First-principles data

4H-SnS2 in P63mc (+2% biaxial strain in the (0001) plane, other dimensions held) was studied in rev-vdW-DF2, where its strain-induced change in total energy equals 8.048 meV per atom and its half-trace of the in-plane stress tensor (compression negative) equals 2.781 GPa.
Within PET-OMat-S (machine-learned potential), La<sub>2</sub>AlGaO<sub>6</sub> in R-3 is found to have a mean atomic volume of 11.7 Å^3/atom.
Bi<sub>3</sub>SbO<sub>4</sub>F<sub>4</sub> in Cm was studied in vdW-DF3-opt1, where its mean atomic volume equals 14.5 Å^3/atom.
Within PBE0, Li<sub>2</sub>ClI in I-42d ((001)-plane biaxial strain: +3%) is found to have a computed smallest valence-to-conduction band gap at the same k-point of 6.124 eV.
Within B1WC, Pb5SSe3Te in I4mm (-2.25% uniaxial strain along [001]) is found to have a computed smallest valence-to-conduction band gap at the same k-point of 0.807 eV.
Sc2In2C in R-3m was studied in GGA-PBEsol, where its mean atomic volume equals 19.6 Å^3/atom.
MgTiPtCu in F-43m was studied in r2SCAN meta-GGA, where its formation energy from the elements equals -0.57 eV per atom.
Within GGA-PBEsol, ZrTiNSe in R3m is found to have a bulk modulus of 172 GPa.
LiRhF<sub>4</sub> in Cmmm ([010] axis strained uniaxially by +2.4%) was studied in Hartree-Fock+SOC, where its strain-induced change in total energy equals 0.559 meV per atom and its uniaxial normal stress (compression negative) equals 0.606 GPa.
InGa<sub>2</sub>BSb<sub>4</sub> in Pm (under biaxial strain of +3% in the (001) plane, other dimensions fixed) was studied in WC (remark: doubtful: the average over energy may be far from the value at the Fermi level itself, and can even change the other way), where its DOS near E<sub>F</sub> (about ±0.2 eV) equals 0.062 states/eV per atom.
Li<sub>2</sub>Ga<sub>2</sub>Se<sub>3</sub>Te in C2 was studied in PET-OMat-S (machine-learned potential), where its mean atomic volume equals 25.6 Å^3/atom.
CaHgNi<sub>4</sub> in F-43m was studied in r2SCAN meta-GGA, where its near-E<sub>F</sub> spin polarization equals -67.27 % and its largest atomic spin magnetic moment equals 0.421 Bohr magnetons.